Simulation summary

formula & space group & observed & method & result \\
\hline
perovskite RbMnF3 & Pm-3m & bulk modulus = 68 GPa (cubic perovskite, adiabatic) & r2SCAN+U & first-order pressure coefficient of the electronic gap -0.8 meV/GPa; calculated band gap volume deformation potential 0.05 eV; calculated derivative of the smallest direct gap with respect to ln V -0.25 eV; slope of ln(magnetic moment) vs. ln(volume) 0.07; K 69.1 GPa \\
Ag5Au4Sb & P-1 & - & DFT-r2SCAN & Drude plasma energy ħΩ_p 5.48 eV; Fermi velocity vF (rms) 9.15 ×10⁵ m/s; ρ0λ product 15.7 ×10⁻¹⁶ Ω m²; lowest Drude plasma frequency 5.02 eV; largest principal value of ωp 5.84 eV; ρ × λ (best axis) 14.1 ×10⁻¹⁶ Ω m² \\
NaCrGe2Cl8 & P-1 & - & r2SCAN+U+rVV10 & net magnetization 0.2 μ_B/atom \\
YTa2Fe3 & P4/mmm & - & DFT-r2SCAN & 400–700 nm absorption cross section per volume of a sphere in water in the small-particle limit 11 μm²/μm³; 700–1350 nm absorption cross section per volume of a sphere in water in the small-particle limit 4.4 μm²/μm³ \\
NaBaP3O6N3H3 & C2/m & - & DFT-r2SCAN & electron effective mass perpendicular to the bc plane 0.49 m_0; electron effective mass along the c axis 0.52 m_0; electron effective mass me* along the b direction 0.54 m_0 \\
Sc3Sn5 & Fddd & - & DFT-r2SCAN & heat of formation -0.4 eV/atom \\
RbBi3O4Br2 & Amm2 & - & DFT-r2SCAN & calculated Eg (direct) 3.04 eV; calculated Eg^SOC 2.33 eV \\
beta2-Na2UF6 & - & - & r2SCAN+U shifted to the HSE06 gap & refractive index n (λ → ∞) 1.53; electronic dielectric constant 2.35; 589 nm refractive index 1.54; long-wavelength refractive-index anisotropy 0.012; optical anisotropy Δn (589 nm) 0.014; Vd 66 \\